First-principles data

HSE run on Sr2Zn4GaSnGe2 (space group Amm2, No. 38) finished: mean atomic volume = 21.6 Å³ per atom
HSEsol run on Na3MnH6 (space group R-3, No. 148), -3.6% biaxial strain in the (11-20) plane, other dimensions held finished: maximum atom-resolved spin moment = 1.693 Bohr magnetons, E(ε) − E(0) = 7.974 meV per atom, average in-plane stress (tensile positive) = -3.509 GPa
PBEsol+U run on ScZnAlO4 (space group R3m), -2.4% uniaxial strain along [0001] finished: calculated band gap Eg = 3.49 eV
MACE-MPA-0+D3(BJ) (machine-learned potential) run on ZnIn2SnN4 (space group I-4, No. 82) finished: bulk elastic modulus = 139 GPa
GGA-PBEsol run on CsRbZnSe (space group F-43m, No. 216), on the lattice of CsRbZnTe (remark: without LO-TO splitting) finished: maximum zone-center phonon frequency (no LO-TO splitting) = 69 cm-1
PET-OMat-S (machine-learned potential) run on V6RhGa (space group Pm-3) finished: bulk elastic modulus = 185 GPa
WC run on CdZrZn2 (space group P4/mmm, No. 123) finished: N(E) within ~0.2 eV of EF = 0.456 states/eV per atom, mean Fermi speed = 6.121 10⁵ m/s
BLYP run on MgGa2 (space group P6/mmm, No. 191) (remark: without LO-TO splitting) finished: maximum zone-center phonon frequency (no LO-TO splitting) = 137 cm-1
PET-OMat-S (machine-learned potential) run on Ca2Cu3 (space group Immm, No. 71) finished: arithmetic mean of the Voigt and Reuss shear moduli = 23.77 GPa, Hill Young's modulus EH = 61.75 GPa, Poisson's ratio (Voigt–Reuss–Hill average) = 0.299, longitudinal wave speed cL in a polycrystal = 4.308 km s⁻¹, shear sound speed (polycrystalline) = 2.307 km s⁻¹, Debye characteristic temperature from elastic data = 281.9 K
rVV10 run on Sr2CdI6 (space group P-31m) finished: single-crystal elastic constant C44 = 5.18 GPa, highest Γ-point phonon frequency of the simulation cell = 138.2 cm-1, Poisson's ratio (Voigt–Reuss–Hill average) = 0.310
SevenNet-l3i5 (machine-learned potential) run on BaPtF6 (barium hexafluoroplatinate(IV)) (space group R-3m, No. 166) finished: softest optical mode frequency at q = 0 (negative if unstable) = -27.42 cm-1
GGA-PBEsol run on RbAlS2 (space group Ama2, No. 40) finished: ΔHf = -1.30 eV per atom
GGA-PBEsol run on Ge3Si2C (space group P3m1), +0.5% biaxial strain in the (10-10) plane finished: mean atomic volume = 18.2 Å³ per atom
AM05 run on NiAg4Sn (space group C2/m), on the lattice of PdAg4Sn finished: N(E) within ~0.2 eV of EF = 0.438 states/eV per atom
r2SCAN+SOC run on Ag3BiTe4 (space group I4/mmm) finished: mean atomic volume = 27.4 Å³ per atom
HSE run on ordered CsNa0.5Li0.5Te0.25Se0.75 (space group Fmm2, No. 42), at 4.5 GPa finished: softest optical mode frequency at q = 0 (negative if unstable) = 51.80 cm-1